First-principles data

Within PBEsol ΔSCF on r2SCAN+rVV10 geometries, a surface O atom (bonded to 2 Hf, and to Ta of the adsorbate; 0.2 Å below the adsorbate-free surface's top heavy atom) beside the adsorbed product of the step O-H* + Ta(NMe2)5 → O-Ta(NMe2)4* + HNMe2 on hydroxylated m-HfO2(001) at a bridging OH coverage of 7.6 nm⁻² (0.95 nm⁻² coverage) (remark: its lab check passed, but had no case like this; the product may have lower forms) is found to have an EB(O 1s) (adsorbate-free surface E_vac = 0, calibrated to one experimental line) of 535.15 eV and an O 1s BE shift from the substrate signal of -0.26 eV.

An O atom (bonded to 2 Hf at 2.01 to 2.63 Å, 1 Zr at 2.13 Å and 1 La at 2.26 Å; bonded to the added La; 4.0 Å into the orthorhombic Hf0.5Zr0.5O2 from the electrode's outer plane that the polarization points away from) at La on Zr's site (2.9 Å into the orthorhombic Hf0.5Zr0.5O2 from the electrode's outer plane that the polarization points away from) in a stack of TiN(111)/orthorhombic Hf0.5Zr0.5O2/TiN(111) stack with 5.6 additional O atoms per nm² was studied in LAK ΔSCF on r2SCAN geometries (remark: atoms' shifts narrowly missed their lab check; one small model of the interface; the oxide has a head-to-head domain wall; the oxide's binding energies are probably too high), where its O 1s BE (vs. EF, calibrated to one measured line) equals 531.10 eV.

Within PBEsol ΔSCF on r2SCAN+rVV10 geometries, an O atom (in Br2HOTi; bonded to H and Ti, and to Ti of the surface) of the adsorbed product of the step O-TiBr3* + H2O → O-TiBr2(OH)* + HBr (earlier: TiBr4 binds at O-H and loses Br as HBr) on hydroxylated anatase TiO2(001) at a terminal OH coverage of 4.7 nm⁻² (0.78 nm⁻² coverage) (remark: its lab check passed, but had no case like this; the real surface's full reconstruction is left out; the product may have lower forms) is found to have an EB(O 1s) (adsorbate-free surface E_vac = 0, calibrated to one experimental line) of 537.24 eV and an O 1s BE shift from the substrate signal of 1.55 eV.

A surface O atom (bonded to Si, and to Hf of the adsorbate; 3.2 Å below the adsorbate-free surface's top heavy atom) beside reacted Hf(OMe)4 (turned into C4H13HfO4 (with H from the slab, on O)) on amorphous SiO2 slab with 2.1 –OSiMe3/nm² and 2.1 OH/nm² on its surface (0.69 nm⁻² coverage) was studied in PBEsol ΔSCF on r2SCAN+rVV10 geometries (remark: its lab check passed, but had no case like this; one small patch, and a learned potential made the glass; the surface is metastable, as it has a lower form; other products may be lower), where its EB(O 1s) (adsorbate-free surface E_vac = 0, calibrated to one experimental line) equals 535.47 eV and its O 1s BE shift from the substrate signal equals -2.08 eV.

An O atom (bonded to C and Hf, and to Mo of the surface) of intact adsorbed Hf(MeCp)2Me(OMe) on bare Mo(110) (coverage 0.65 per nm²) was studied in PBEsol ΔSCF on r2SCAN+rVV10 geometries (remark: its lab check passed, but had no case like this; partly dissociated, with a bond stretched by over 18%; at best metastable, as a reacted form is lower), where its O 1s core-level binding energy relative to EF (calibrated against one experimental peak) equals 532.25 eV.

Within r2SCAN ΔSCF on r2SCAN+rVV10 geometries, an O atom (in C5MoO5; bonded to C; one of 3 alike) of the adsorbed product of the step Mo(CO)6 → Mo(CO)5* + CO* on bare (0001)-oriented cobalt surface (1.19 nm⁻² coverage) (remark: its lab check passed, but had no case like this; the product may have lower forms) is found to have an O 1s core-level binding energy relative to EF (calibrated against one experimental peak) of 532.37 eV.

A surface O atom (bonded to 2 Zr, and to In of the adsorbate; level with the adsorbate-free surface's top heavy atom) beside intact adsorbed InMe3 on clean monoclinic ZrO2(-111) surface (0.75 nm⁻² coverage) was studied in PBEsol ΔSCF on r2SCAN+rVV10 geometries (remark: its lab check passed, but had no case like this), where its EB(O 1s) (adsorbate-free surface E_vac = 0, calibrated to one experimental line) equals 534.71 eV and its O 1s BE shift from the substrate signal equals -0.62 eV.

A surface O atom (bonded to 3 Zn, and to Si of the adsorbate; 0.1 Å below the adsorbate-free surface's top heavy atom) beside reacted Si2H6 (split into H4Si2 (on O and Zn) and 2 × H (on Zn)) on bare w-ZnO(10-10) (0.75 nm⁻² coverage) was studied in PBEsol ΔSCF on r2SCAN+rVV10 geometries (remark: its lab check passed, but had no case like this; other products may be lower), where its EB(O 1s) (adsorbate-free surface E_vac = 0, calibrated to one experimental line) equals 536.63 eV and its O 1s BE shift from the substrate signal equals 1.02 eV.

Within HSE06 ΔSCF on r2SCAN+rVV10 geometries, a surface O atom (bonded to H and Al, and to Mo of the adsorbate; 0.5 Å below the adsorbate-free surface's top heavy atom) beside intact adsorbed MoCl5 on amorphous Al2O3 with 7.2 OH per nm² (coverage 0.90 per nm²) (remark: its lab check passed, but had no case like this; one small patch, and a learned potential made the glass; the surface is metastable, as it has a lower form) is found to have an EB(O 1s) (adsorbate-free surface E_vac = 0, calibrated to one experimental line) of 537.40 eV and an O 1s BE shift from the substrate signal of 1.41 eV.

Within PBEsol ΔSCF on r2SCAN+rVV10 geometries, an O atom (in a molecule with no bond to the surface; bonded to H and C; donating an H bond to O) of intact adsorbed 2,2,6,6-tetramethyl-3,5-heptanedione (enol) on β-Si3N4(0001) with 6.0 NH2 and 6.0 NH per nm² (coverage 0.67 per nm²) (remark: its lab check passed, but had no case like this) is found to have an EB(O 1s) (adsorbate-free surface E_vac = 0, calibrated to one experimental line) of 537.65 eV.

Within r2SCAN ΔSCF on r2SCAN+rVV10 geometries, an O atom (in HO2; bonded to H and O; donating an H bond to S) of reacted O3 (split into HO2 (with H from the slab, on S) and HOS (with SH from the slab, on Zn)) on sphalerite-type ZnS(110) with one H2S for each top-layer Zn, one third of them dissociated into SH and H (0.82 nm⁻² coverage) (remark: its lab check passed, but had no case like this; the surface is metastable, as it has a lower form; other products may be lower; less sure, as electrons probably drifted into a level that the hole pulls down) is found to have an EB(O 1s) (adsorbate-free surface E_vac = 0, calibrated to one experimental line) of 537.92 eV.

An O atom (in C3NiO3; bonded to C; O-C 1.14 Å) of the adsorbed product of the step Ni(CO)4 → Ni(CO)3* + CO* on bare (111)-oriented iridium surface (0.98 nm⁻² coverage) was studied in RPBE ΔSCF on r2SCAN+rVV10 geometries (remark: its lab check passed, but had no case like this; the product may have lower forms; a charge-transfer final state, so the main line may lie higher), where its O 1s core-level binding energy relative to EF (calibrated against one experimental peak) equals 532.46 eV.

An O atom (in OH; bonded to H, and to 3 Ag of the surface) of the adsorbed product of the step H2O → OH* + H* (H2O dissociates at a bond to H) on bare Ag(111) (coverage 0.87 per nm²) was studied in PBEsol ΔSCF on r2SCAN+rVV10 geometries (remark: the product may have lower forms), where its O 1s core-level binding energy relative to EF (calibrated against one experimental peak) equals 530.27 eV.

Within RPBE ΔSCF on r2SCAN+rVV10 geometries, an O atom (bonded to 3 Al of the surface; one of 2 alike) of the adsorbed product of the step O2 → O* + O* (O2 dissociates at its O-O bond) on bare Al(111) (coverage 0.91 per nm²) (remark: its lab check passed, but had no case like this; the product may have lower forms) is found to have an O 1s core-level binding energy relative to EF (calibrated against one experimental peak) of 530.91 eV.

Within r2SCAN ΔSCF on r2SCAN+rVV10 geometries, a surface O atom (bonded to 3 W, and to Mo of the adsorbate; 0.1 Å above the adsorbate-free surface's top heavy atom) beside reacted Mo(CO)6 (split into C5MoO5 (on O) and CO (on W)) on O-covered W(110) (0.50 ML, threefold sites, 2×1) (0.88 nm⁻² coverage) (remark: its lab check passed, but had no case like this; other products may be lower) is found to have an O 1s core-level binding energy relative to EF (calibrated against one experimental peak) of 531.05 eV.

An O atom (bonded to C, and to Cu of the surface; accepting an H bond from O) of intact adsorbed 2,2,6,6-tetramethyl-3,5-heptanedione (enol) on bare (111)-oriented copper surface (0.67 nm⁻² coverage) was studied in r2SCAN ΔSCF on r2SCAN+rVV10 geometries (remark: its lab check passed, but had no case like this), where its O 1s core-level binding energy relative to EF (calibrated against one experimental peak) equals 531.35 eV.

Within RPBE ΔSCF on r2SCAN+rVV10 geometries, an O atom (in C8H21HfO4; bonded to C and Hf; O-C 1.41 Å, O-Hf 1.94 Å; one of 2 alike) of reacted Hf(OEt)4 (turned into C8H21HfO4 (with H from the slab, on Ru)) on H_fcc/Ru(0001) at θ_H = 1 (0.63 nm⁻² coverage) (remark: its lab check passed, but had no case like this; other products may be lower) is found to have an O 1s core-level binding energy relative to EF (calibrated against one experimental peak) of 530.68 eV.

Within PBEsol ΔSCF on r2SCAN+rVV10 geometries, an O atom (bonded to C, and to La of the surface; accepting an H bond from O) of intact adsorbed acetylacetone (enol) on hydroxylated hexagonal La2O3(0001), with 10.0 OH per nm² (coverage 0.83 per nm²) (remark: its lab check passed, but had no case like this; one of several forms of this termination; the surface is metastable, as it has a lower form; at best metastable, as a reacted form is lower; a bond of the surface opens; a little less sure, as it converged slowly) is found to have an EB(O 1s) (adsorbate-free surface E_vac = 0, calibrated to one experimental line) of 534.56 eV.

Within r2SCAN ΔSCF on r2SCAN+rVV10 geometries, a surface O atom (bonded to 2 Ta, and to Mo of the adsorbate; 2.9 Å below the adsorbate-free surface's top heavy atom) beside intact adsorbed MoO2Cl2 on a-Ta2O5 functionalized with OH at 4.7 groups/nm² (0.79 nm⁻² coverage) (remark: its lab check passed, but had no case like this; one small patch, and a learned potential made the glass; the surface is metastable, as it has a lower form) is found to have an EB(O 1s) (adsorbate-free surface E_vac = 0, calibrated to one experimental line) of 535.42 eV, an O 1s BE shift from the substrate signal of 0.18 eV, a ΔBE_initial(O 1s) vs. substrate peak of 0.24 eV and a final-state component of the O 1s CLS (referenced to the substrate line) of -0.06 eV.

Within HSE06 ΔSCF on r2SCAN+rVV10 geometries, a surface O atom (bonded to 2 Ga, and to Al of the adsorbate; level with the adsorbate-free surface's top heavy atom) beside reacted AlMe2Cl (split into CH3AlCl (on Ga and O) and CH3 (on Ga)) on clean β-Ga2O3(010) surface (0.73 nm⁻² coverage) (remark: its lab check passed, but had no case like this; the surface is metastable, as it has a lower form; other products may be lower) is found to have an EB(O 1s) (adsorbate-free surface E_vac = 0, calibrated to one experimental line) of 536.76 eV and an O 1s BE shift from the substrate signal of 0.46 eV.

Within r2SCAN ΔSCF on r2SCAN+rVV10 geometries, an O atom (bonded to H and C) of intact adsorbed acetic acid on pristine In0.5Ga0.5As(110) (0.69 nm⁻² coverage) (remark: its lab check passed, but had no case like this; the alloy is an ordered stand-in; less sure, as electrons probably drifted into a level that the hole pulls down) is found to have an EB(O 1s) (adsorbate-free surface E_vac = 0, calibrated to one experimental line) of 538.77 eV.

A surface O atom (bonded to H and Y, and to Al of the adsorbate; 1.0 Å above the adsorbate-free surface's top heavy atom) beside the adsorbed product of the step O-H* + AlMe3 → O-AlMe2* + CH4 on hydroxylated bixbyite Y2O3(111) surface with 3.1 bridging OH groups per nm² (0.52 nm⁻² coverage) was studied in HSE06 ΔSCF on r2SCAN+rVV10 geometries (remark: its lab check passed, but had no case like this; the product may have lower forms), where its EB(O 1s) (adsorbate-free surface E_vac = 0, calibrated to one experimental line) equals 535.98 eV and its O 1s BE shift from the substrate signal equals 3.18 eV.

An O atom (bonded to 6 Ti of the surface) of reacted Mo(CO)6 (split into C4MoO4 (on Ti), C (on Ti), O (on Ti) and CO (on Ti)) on bare Ti(0001) (coverage 0.84 per nm²) was studied in RPBE ΔSCF on r2SCAN+rVV10 geometries (remark: its lab check passed, but had no case like this; other products may be lower), where its O 1s core-level binding energy relative to EF (calibrated against one experimental peak) equals 531.82 eV.

Within HSE06 ΔSCF on r2SCAN+rVV10 geometries, a surface O atom (bonded to 2 H and 3 Mg; donating an H bond to F, donating an H bond to O; 0.2 Å above the adsorbate-free surface's top heavy atom) beside intact adsorbed WF6 on hydroxylated MgO(111) (13.1 bridging OH/nm²) (1.09 nm⁻² coverage) (remark: its lab check passed, but had no case like this; at best metastable, as a reacted form is lower; a bond of the surface opens) is found to have an EB(O 1s) (adsorbate-free surface E_vac = 0, calibrated to one experimental line) of 536.26 eV and an O 1s BE shift from the substrate signal of 4.17 eV.